DFT results

| compound | space group | method | remark | result |
|---|---|---|---|---|
| tetragonal Si$_3$S$_4$ | I$\bar{4}$m2 | r2SCAN+rVV10 | - | crystal density 2.42 g/cm3; decomposition energy (negative if stable) 66 meV per atom; atomization energy per atom 4.40 eV atom⁻¹ |
| trigonal Ca$_3$Ti$_2$VN$_6$ | P$\bar{3}$m1 | r²SCAN | the magnetic order is undecided | magnetization M 0.1 Bohr magnetons per atom |
| trigonal Sc$_5$S$_6$ | P$\bar{3}$1c | r2SCAN+rVV10 | - | heat of formation -2.2 eV atom⁻¹ |
| triclinic VOF (vanadium(III) oxyfluoride) | P1 | HSE06 | - | computed bandgap 2.3 eV |